DFT results

Hf3Zr3PtLi (space group R3) by DFT-LDA -> DOS within ~0.2 eV of EF 1.370 states/eV per atom
Ni3Fe (space group Pmmn), -3% biaxial strain in the (001) plane, other dimensions held by HSE06 hybrid DFT -> DOS within ~0.2 eV of EF 0.290 states/eV per atom, spin polarization P close to the Fermi level -30.73 %, largest local magnetic moment (spin contribution) 3.322 μB [measured: unstrained Ni3Fe (Pm-3m): ordered moment 3 μB (for Fe, ordered alloy, approximate value, neutron scattering)]
Mn4CoAl5 (space group P4/mmm), +0.5% biaxial strain in the (001) plane by DFT (PBEsol) -> DOS within ~0.2 eV of EF 0.478 states/eV per atom, spin polarization P close to the Fermi level -27.59 %, largest local magnetic moment (spin contribution) 2.228 μB, ΔE vs. the undeformed cell 0.344 meV per atom, average in-plane normal stress (+ tensile, − compressive) 0.903 GPa
Co3BSn (space group Pm-3m), +2.25% shear strain between [001] and [110] by DFT-LDA -> DOS within ~0.2 eV of EF 0.637 states/eV per atom, ΔE vs. the undeformed cell 1.262 meV per atom, shearing stress 1.629 GPa
Ru2CoNiSi4 (space group Cmmm) by TPSS (remark: doubtful: the average over energy may be far from the value at the Fermi level itself, and can even change the other way) -> DOS within ~0.2 eV of EF 0.603 states/eV per atom
W4Ni (space group I4/m) by r2SCAN meta-GGA (remark: doubtful: the average over energy may be far from the value at the Fermi level itself, and can even change the other way) -> DOS within ~0.2 eV of EF 0.787 states/eV per atom
Ru4Co2PtNi (space group Amm2) by HSE06 hybrid DFT (remark: doubtful: the cell isn't fully relaxed) -> DOS within ~0.2 eV of EF 0.456 states/eV per atom, spin polarization P close to the Fermi level 0.33 %, largest local magnetic moment (spin contribution) 2.235 μB
Ti3WCu3 (space group R3m) by BEEF-vdW -> DOS within ~0.2 eV of EF 0.960 states/eV per atom